Q: What does transition-state theory on rev-vdW-DF2//r2SCAN+rVV10 (no better than guessing on published processes) give for the initial uptake of tricarbonyl(trimethylenemethane)ruthenium after the inhibitor butanal (100 Pa; a full layer wherever it stays) on bare tungsten(110) versus amorphous SiO₂, OH coverage 4.1 nm⁻² (precursor pressure at the surface 10 Pa) (remark: this method missed its lab check on sticking probabilities; first steps on ideal surfaces, not a film's selectivity; one patch of a glass that a learned potential made; the reference surface relaxed to a lower form; the slab has a lower form; this approach missed its lab check on selectivity; uptake on W(110) is rough)?
A: The log10[uptake rate on W(110) / uptake rate on SiO₂] at 150 °C is -11.6.